DFT results

| Formula | Space group | Case | Method | Remark | Result |
|---|---|---|---|---|---|
| Mn2CoSn intermetallic | Imm2, #44 | (112) surface plane | r²SCAN | - | oxygen adsorption energy calculated with the r²SCAN functional -0.92 eV; carbon adsorption energy calculated with the r²SCAN functional 2.33 eV; E_ads(C) − E_ads(O) (r2SCAN) 3.246 eV |
| rubidium yttrium selenide RbYSe2 | R-3m, #166 | (10-14) surface plane, slab: large | r²SCAN | - | oxygen adsorption energy calculated with the r²SCAN functional 1.358 eV; *OOH adsorption energy ΔE from r2SCAN 4.07 eV; r2SCAN adsorption energy of O relative to that of OOH -2.72 eV |
| niobium sulfide Nb2S3 | P2_1/m, #11 | (10-1) surface plane | r²SCAN | - | oxygen adsorption energy calculated with the r²SCAN functional 0.15 eV; *OH adsorption energy ΔE from r2SCAN -0.16 eV; r2SCAN adsorption energy of O relative to that of OH 0.31 eV |
| palladium silicide Pd9Si2 | Pnma, #62 | - | r²SCAN | +0.57 eV on another face | oxygen adsorption energy calculated with the r²SCAN functional 0.16 eV |